Simulation summary

Compound; Space group; Theory; ΔH_f [eV atom⁻¹]
WPd2Ag; P4/mmm; PET-MAD-S 1.6 (machine-learned potential); -0.01
Mg2AsSbO6; R-3; GGA-PBEsol; -1.80